Computed values

[r²SCAN] LaRhAl2 [Cmcm]: worst-axis resistivity scaling figure of merit ρ_0 × λ = 18.4 ×10⁻¹⁶ Ω m²
[r2SCAN+rVV10] Bi2MgS4 [R-3m]: bulk-to-shear modulus ratio = 1.70, speed of longitudinal sound waves = 3.54 km s⁻¹, transverse acoustic velocity = 2.03 km s⁻¹, Debye velocity = 2.25 km s⁻¹, Debye temperature = 233 K, minimum phonon thermal conductivity = 0.51 W m-1 K-1